Calculated properties

formula	symmetry	case	functional	result
tetragonal ScAlN2	#115	at 2 gigapascals	MS0	calculated band gap 2.50 eV
monoclinic ScAlBi2O6	#8	-	MN15-L	electron effective mass m* 0.71 m₀